Calculated properties

With mTASK, we obtain for ordered LaAlSe0.5S1.5 in Pm, No. 6 (remark: doubtful) a direction-averaged hole mass mh (harmonic mean) of 0.645 m_0. Calculations on Be7HgS5Se3 in P3m1, No. 156 with PBEsol yield a direction-averaged hole mass mh (harmonic mean) of 0.698 m_0, a shear modulus (VRH average) of 49.71 GPa, a Hill Young's modulus EH of 124.3 GPa, a C11 of 147.8 GPa and a C12 of 49.77 GPa. With BEEF-vdW, we obtain for ordered Sn0.25Ge0.75S2 in C2/m, No. 12 a direction-averaged hole mass mh (harmonic mean) of 0.727 m_0. With r2SCAN, we obtain for Cs2SiGeH6 in Pm a direction-averaged hole mass mh (harmonic mean) of 1.154 m_0.